Simulation summary

With r2SCAN+rVV10, we obtain for the band of the skeletal bend at Si bonded to two C, N and O (mixed with the Hf-O stretch of O bonded to Hf and Si; the higher in wavenumber of 2 such; one mode per cell) at the reacting site after the step O-H* + SiMe2(NMe2)2 → O-SiMe2(NMe2)* + HNMe2 on OH-covered monoclinic HfO₂(1̄11) (2.3 terminal OH nm⁻², 2.3 bridging OH nm⁻²) (lateral cell size 1.3 nm²) (remark: such values missed their lab check in r2SCAN+rVV10; the product may have lower forms; less sure, as it couples to atoms that were held) a harm. freq. of 490 cm-1 and a harmonic wavenumber after deuteration (H → D) of 462 cm-1.

With DFT-PBEsol, we obtain for the band of the Si-O stretch of OH bonded to Si (mixed with the bend of OH bonded to Si; motion of the slab's own bonds; 4 modes per cell) at the reacting site before the step O-H* + HfCp(NMe2)3 → O-Hf(C5H5)(NMe2)2* + HNMe2 on α-cristobalite SiO₂(101) slab bearing 4.9 single silanols (≡Si-OH) per square nanometer of surface (lateral cell size 1.6 nm²) (remark: such values missed their lab check in r2SCAN+rVV10) an intensity-weighted harmonic frequency ΣI_iω_i/ΣI_i of 897 cm-1.

Calculations on oxygen on a lattice site (OSi) in diamond cubic silicon in Fd3̄m, #227 (charge +1, C2v symmetry, local vibrational mode: the highest of 2, an asymmetric Si-O-Si stretch) with RPBE at r2SCAN's lattice yield a harmonic vibrational frequency (64-site supercell, single k-point) of 713 cm-1.

With RPBE at r2SCAN's lattice, we obtain for the nitrogen self-interstitial (Nᵢ) in beta-silicon nitride (charge 0, C1 but nearly Cs symmetry, local vibrational mode: the highest of 2, mainly a stretch of N-N) a harm. freq. of 1493 cm-1.

Calculations on interstitial O next to interstitial O in alpha-Al2O3 in R-3c (charge 0, C2 symmetry, local vibrational mode: the 3rd highest of 4 found about its light atoms, mostly of atoms other than the defect's O and O) with DFT-r2SCAN (remark: its lab check passed, but had no case like this; the structure may be metastable in r2SCAN) yield a harm. freq. of 932 cm-1 and a harmonic frequency with ¹⁸O replacing ¹⁶O at both O sites of the defect of 931 cm-1.

Calculations on a substitutional scandium impurity at the silicon site paired with the carbon self-interstitial (Sc_Si–Cᵢ) in 4H-silicon carbide in P6₃mc, #186 (4H polytype, charge +1, Cs symmetry, local vibrational mode: the only one, mainly a stretch of C-C) with HSE06 at r2SCAN's lattice yield a harm. freq. of 1833 cm-1.